| crystal | space group | functional | result |
|---|---|---|---|
| NaScTi2O6 | C2/c | r2SCAN with the gap of HSE06, with independent particles | highest principal long-wave refractive index 1.95; energy of the single oscillator that stands for its dispersion 8.8 eV |
| Er2Mo2O7 | I41/a | r2SCAN+U | volume 12.2 Å³/atom |